First-principles data

PBEsol run on gadolinium silver telluride GdAgTe₂ (space group P-42₁m) finished: formation energy = -0.9 eV/atom
PET-MAD-S 1.6 (machine-learned potential) run on HfTiAg2 (space group P4mm) finished: formation energy = -0.1 eV/atom
PBEsol run on InGa2Al2As5 (space group R3m) finished: formation energy = -0.3 eV/atom
r²SCAN+D3(BJ) run on sodium osmium fluoride NaOsF₆ (space group R-3m) finished: formation energy = -2.3 eV/atom
PET-MAD-S 1.6 (machine-learned potential) run on CGe9Si2 (space group P3m1) finished: formation energy = 0.2 eV/atom
PBEsol run on Ca2LaS3 (space group P-3m1) finished: formation energy = -2.2 eV/atom
r2SCAN run on Ba₂AuO₂F (space group R-3m) finished: formation energy = -2.5 eV/atom
PBEsol run on vanadium copper nitride V₃CuN (space group Pm-3m) finished: formation energy = -0.5 eV/atom
TM run on ThCr2Si2-type BaRh2As2 (space group I4/mmm) finished: formation energy = -0.9 eV/atom
PBEsol run on potassium lithium zirconium selenide K₂Li₂ZrSe₄ (space group C2/m) finished: formation energy = -1.3 eV/atom
MACE-MPA-0 (machine-learned potential) run on AgCuIn₂Se₂S₂ (space group P1) finished: formation energy = -0.4 eV/atom
PET-OMat-S (machine-learned potential) run on intermetallic CoCuSn₄ (space group P4/mmm) finished: formation energy = 0.0 eV/atom
PET-OMat-S (machine-learned potential) run on intermetallic MoNi₆Al (space group P4/mmm) finished: formation energy = -0.3 eV/atom
PBEsol run on Sr₂InO₃F (space group P4/nmm) finished: formation energy = -2.6 eV/atom
vdW-DF3-opt2 run on Au₂Ga₂S₃Se (space group R3m) (remark: doubtful: it includes the strain energy of another functional's geometry) finished: formation energy = -0.2 eV/atom
r2SCAN run on zirconium titanium cobalt silicide ZrTi₃Co₄Si₄ (space group I4mm) finished: formation energy = -0.7 eV/atom
r²SCAN+D3(BJ)-ATM run on Sr3Be3Sb2AsH3 (space group R3) (remark: doubtful: it includes the strain energy of another functional's geometry) finished: formation energy = -0.8 eV/atom
vdW-DF-C09 run on β-mercury sulfide finished: formation energy = -0.4 eV/atom [experiment: formation enthalpy = -53.6 kJ/mol (black, cubic)]
RPA@r²SCAN run on ScGe₂SbSeS₄ (space group Cm) finished: formation energy = -0.7 eV/atom
PBEsol run on lithium yttrium rhodium antimonide LiYRhSb (space group F-43m) finished: formation energy = -0.9 eV/atom
HSE06 run on sodium aluminum tin oxide NaAlSn₂O₆ (space group R3) finished: formation energy = -2.0 eV/atom
rev-vdW-DF2 run on intermetallic Hf₂CrIn (space group P4/mmm) finished: formation energy = -0.1 eV/atom
PET-MAD-S 1.6 (machine-learned potential) run on Na₅CuSbAs (space group R3m) finished: formation energy = -0.5 eV/atom
RPA@PBEsol run on Hf2Co4AgAu (space group I4/mmm) (remark: doubtful: it includes the strain energy of another functional's geometry) finished: formation energy = -0.1 eV/atom